ordered TaTiGe0.5Si0.5 [P4mm, #99], at the lattice parameters of Zr2Ti2GeSi; GGA-PBEsol; DOS near EF (about ±0.2 eV) 0.725 states/eV per atom
SnPtS4 [P-3m1, #164]; rev-vdW-DF2; calculated band gap 0.56 eV
Y2BC3 [Imm2, #44]; GGA-PBEsol (remark: doubtful: the cell and its end members may not have kept one structure); enthalpy of mixing ΔH_mix from the P6/mmm end members YB2 and YC2 186.9 meV/atom
Ba2AgAu4As3 [P-4m2, #115], at the lattice parameters of Ba2AgAu4Sb3; r²SCAN (remark: without LO-TO splitting); highest optical phonon frequency at Γ 135 1/cm
Rh2GeSb [Pmc2_1, #26]; GGA-PBEsol (remark: without LO-TO splitting); highest optical phonon frequency at Γ 262 1/cm
HgZn5S4Te2 [R3, #146], applied [11-20]–[0001] shear of +3%; DFT-LDA; calculated minimum direct energy gap 0.428 eV
SiC [C2/m], -3.6% uniaxial strain along [100], other dimensions held; GFN1-xTB (tight binding); lowest zone-center optical phonon frequency (negative if imaginary) 204.2 1/cm
KGeO6I [P312, #149]; PBE0; V/N 14.7 Å^3/atom
ordered Al0.5Ga0.5N [Cm, #8]; r²SCAN; V/N 10.9 Å^3/atom
Cs2SrPb2Se4 [C2/m]; r2SCAN+rVV10; electron effective mass m* 0.37 m0
carbon ditelluride (CTe2) [Pa-3, #205], at 1.5 GPa; rev-vdW-DF2 (remark: doubtful: the differences between the cells may be largely numerical noise or rounding; without LO-TO splitting); highest optical phonon frequency at Γ 1039 1/cm
Mg3NBi [Pm-3m, #221], at 10 GPa; r²SCAN (remark: without LO-TO splitting); highest optical phonon frequency at Γ 525 1/cm
YBiO4 [C2/c, #15]; r²SCAN; lowest zone-center optical phonon frequency (negative if imaginary) 96.52 1/cm; Tr(κL)/3 at 300 K 3.999 W/m·K; average κL at 300 K (isotopically pure) 4.001 W/m·K
PdCuO2 [R-3m, #166]; HSE (remark: doubtful: the run may have ended in a false, metastable or unconverged electronic or spin state); formation energy per atom -0.17 eV atom⁻¹
CaAlGa3O7 [P1], +1% uniaxial strain along [010]; DD-RSH-CAM; calculated band gap 6.98 eV
Pt3Al [Pm-3m], +1.6% biaxial strain in the (110) plane; WC; DOS near EF (about ±0.2 eV) 0.686 states/eV per atom; average vF 3.792 10⁵ m/s
BaPdAgCd [R3m, #160]; r²SCAN; phonon contribution to the basal-plane electrical resistivity at 300 K 13.84 micro-ohm cm; phonon-induced electrical resistivity in the c direction at 300 K 48.52 micro-ohm cm; EPC constant λ 0.349; electron mean free path (EMFP) at 300 K 10.34 nm
HfIn2Al [I-4m2, #119]; GGA-PBEsol; calculated band gap 0.00 eV
KRbSrCd2S4 [Cm, #8]; PET-OMat-S+D3(BJ) (machine-learned potential); S-wave velocity of the polycrystalline material 1.954 km s⁻¹; Debye temperature from elastic constants 214.7 K
strontium pyrovanadate (Sr2V2O7) [C2/m, #12]; rev-vdW-DF2 (remark: doubtful); electron effective mass m* 2.25 m0
InGaAl4P2As4 [Cm, #8]; PET-OMat-S (machine-learned potential); Debye temperature from elastic constants 366.2 K
ordered InP0.5As0.25Sb0.25 [P3m1, #156]; r²SCAN; cell parameter a 4.314 Å; lattice parameter c 14.23 Å; density ρ 5.195 g/cm³; mean NN distance 2.615 Å; minimum first-shell coordination distance d_min of Sb 2.744 Å; d_max from Sb to its first coordination shell 2.833 Å
InCl2Br [Cm]; vdW-DF-cx; calculated band gap 2.71 eV
Nb4CuGaC2 [P-6m2]; GGA-PBEsol; DOS near EF (about ±0.2 eV) 0.424 states/eV per atom; modulus of rigidity (Hill average) 102.3 GPa; Young's modulus (Voigt–Reuss–Hill average) 261.1 GPa; second-order elastic constant C11 338.4 GPa; second-order elastic constant C12 131.9 GPa; second-order elastic constant C13 132.6 GPa